With CCSD(T)//PBE0-D3(BJ), we obtain for the gas-phase reaction Al(MeCp)I2 → AlHI2 + cyclo[C(CH2)CHCHCHCH] (remark: not checked against measurements) a molar reaction enthalpy at 298 K of 196.2 kJ mol⁻¹.
With RPBE at r2SCAN's lattice, we obtain for an interstitial hydrogen atom in CdTe (charge +1, C3v symmetry, local vibrational mode: the 2nd highest of 2, a bend or wag of H across its bond to Te, 2-fold degenerate) a harmonic wavenumber for a supercell of 64 lattice sites with single-k-point sampling of 310 1/cm.
With a collision-limit estimate on ωB97M(2)//PBE0-D3(BJ) with Lindemann falloff, we obtain for the gas-phase reaction (CH3)2NNH2 → CH3NNH2 + CH3 (remark: not checked against measurements) a log10 of the upper-bound first-order rate constant (s⁻¹) at 300 °C under 100 Pa of N2 of -6.0.
With DFT-PBEsol, we obtain for the band of the Si-O stretch of O bonded to Hf and Si (mixed with the Hf-O stretch of O bonded to Hf and Si; one mode per cell) at the reacting site after the step O-H* + Hf(NEtMe)4 → O-Hf(NEtMe)3* + HNEtMe on Si(100)-(2×1) surface made up of H–Si–Si–OH dimers with all OH groups on one side of the row (cell area 1.2 nm²) (remark: the product may have lower forms) a harmonic wavenumber of 937 1/cm.
With r2SCAN+rVV10, we obtain for a Pbcn HfO2 (110) slab in vacuum (4 cation layers) (indices for (a, b, c) = (4.9, 5.7, 5.2) Å, 2 H2O(ads) per 39 Å² on each side) (remark: not checked against measurements) a mean surface M–(μ_3-O) bond distance of 2.09 Å, an average Bader charge of surface O_3c of -1.33 e, an average M–OH bond length for surface OH coordinated to 1 cation of 1.99 Å, an average Bader charge per surface OH with 1 cation neighbor of -0.66 e, a ⟨M–OH⟩ bond length for surface OH shared by 2 metal centers of 2.14 Å and a mean Bader charge of surface μ_2-OH of -0.69 e.
Calculations on the reaction Co(Me-amd)2* + H* → Co(Me-amd)* + HMe-amd* on Co/Si-terminated CoSi(100) (HMe-amd: N,N'-dimethylacetamidine, Me-amd: N,N'-dimethylacetamidinate) with rev-vdW-DF2 (remark: this method puts whole depositions too far uphill) yield an energy of reaction with all species adsorbed separately of 0.25 eV.
With LAK on r2SCAN geometries, we obtain for an O atom (bonded to 2 In, 1 Ga and 1 Zn; 3.35 Å from the defect) at an O vacancy (charge 0; the missing O was bonded to 1 In and 2 Ga; nearest metals In at 1.6 Å, Ga at 1.6 Å, Ga at 2.5 Å, Ga at 3.3 Å and Ga at 3.6 Å) in amorphous InGaZnO4 with a low mass density of 4.75 g cm⁻³ (remark: such values missed their lab check; a learned potential made the glass; includes a lasting rearrangement of the glass) a NQCC C_Q for ¹⁷O of 2.53 MHz.
Calculations on the (20-21) surface plane of Pd2Si [P-62m] (outer planes as cut: Pd/Pd2Si/Si/Pd at depths of 0.0/0.1/0.4/0.5 Å) with optB88-vdW//rev-vdW-DF2 (remark: not checked against measurements) yield a work function of 4.95 eV. In experiments on Pd2Si (P-62m), the work function is 5.1 eV.
With DFT (LDA), we obtain for rock salt AlN with Y on 50% of the cation sites (stress-free, one quasi-random Al24Y24N48 cell) (remark: the same calculation in HSE06 missed its lab check) a calculated energy band gap (counting any defect levels) of 1.09 eV.
With DFT-HSE06, we obtain for V_O in a-Ga-Zn-O (Ga:Zn = 1:2) (156-atom model no. 6, EF = E_CBM, chemical potential from ½O2) (remark: a learned potential made the glass; not checked against measurements; corrected for the glass's own relaxation) a formation energy of the most favorable site in the 0 charge state of 2.79 eV.
Calculations on interstitial C at the Σ9 (114)[1-10] symmetric tilt grain boundary in bcc W (one C atom per 0.21 nm² of boundary, pulled along its normal at 0 K with the lateral lattice held, 34-site bicrystal 4.5 Å across at its narrowest with boundaries 13 Å apart, strain counted from the clean bicrystal's length, tension positive) with RPBE (remark: not fully relaxed) yield a normal stress at 16.5% elongation of 25.7 GPa and a normal stress at 18% elongation of 25.7 GPa.
With r2SCAN + defect scattering theory, we obtain for off-center F on the Mo site in MoSi2 [I4/mmm] (remark: not checked against measurements; only the initial slope, as a whole at.% may add far less) a Tr(Δρ0)/(3c) (c → 0) of 79.1 μΩ cm per at.%, a dilute-limit defect resistivity per at.% for current along a of 108 μΩ cm per at.% and an out-of-plane (c-axis) residual resistivity per at.%, dilute limit of 21.3 μΩ cm per at.%.